With HSE06, we obtain for neutral Cu_Zr in ZrAuCu4 intermetallic (F-43m) (24-atom cell, μi = μi(pure element)) (remark: doubtful: it includes the strain energy of another functional's geometry) a formation energy of 2.19 eV. With optB88-vdW, we obtain for neutral Hf_Ir in Hf2IrAl3 intermetallic (R-3m) (24-atom cell, μi = μi(pure element)) (remark: doubtful: it includes the strain energy of another functional's geometry) a formation energy of 2.96 eV.